Simulation summary

MoVN2 in P-3m1, trigonal, -1.5% biaxial strain in the (0001) plane
functional: PBEsol
remark: without LO-TO splitting
highest-frequency Γ mode without LO–TO splitting: 665 cm^-1